Simulation summary

crystal  space group  functional  remark  energy of mixing from ScAsS4 and AlAsS4 in the I-4 structure [meV/atom]
tetragonal ScAl₃As₄S₁₆  I4̄, tetragonal  PBEsol  doubtful: the cell and its end members may not have kept one structure  5.872